## MnFeGe2 (Pmn2_1, no. 31)
r²SCAN results
magnetic moment per atom: 1.20 μB/atom

## Hf4S5 (Cm), compare: mixture
BEEF-vdW against the same mixture relaxed again results
E(compound) − E(competing-phase mixture) in BEEF-vdW: 0.0 meV atom⁻¹

## Zr4CrCo3As4 (Pm, no. 6), double counting: fixed, bands: pbesol, kelvin: 600
PBEsol+DMFT at 600 K with a fixed double counting results
magnetic-ion contribution to the states at the poorer edge of the DMFT gap (0 if there is no gap or a wide band sets it): 0.00 %

## MoSiO5 (P21/c)
r2SCAN+rVV10 results
ΔE_f: -2.48 eV atom⁻¹

## Fe2Ni2Ir (C2/m)
r²SCAN results
magnetic moment per atom: 0.92 μB/atom

## BaNi2SiO6 (P2/c, no. 13)
r2SCAN+U results
density ρ: 4.99 g/cm3
energy above the lowest-energy combination of other phases: 46 meV atom⁻¹
DOS at the Fermi level: 0.04 per eV per atom

## Pd7Te (Fm-3m, no. 225)
r²SCAN results
V/N: 15.7 Å³/atom

## GaP3N6 (P2_1/c, no. 14)
r2SCAN+rVV10 results
magnetic moment per atom: 0.00 μB/atom